Formula; Space group; Functional; Result
triclinic Ca2Ge(PO4)2·2H2O; P-1, no. 2; r²SCAN; effective mass of electrons 1.90 m0
rhombohedral Ca3Ni8Sn; R3m, no. 160; r²SCAN; "Ni 3d electron count per atom (filled states) 9.0; DOS-weighted average of E − EF over occupied Ni 3d states -1.73 eV; Sn 5s electron count per atom (filled states) 1.6; DOS-weighted average of E − EF over occupied Sn 5s states -8.03 eV; Sn 5p electron count per atom (filled states) 3.1; DOS-weighted average of E − EF over occupied Sn 5p states -3.88 eV"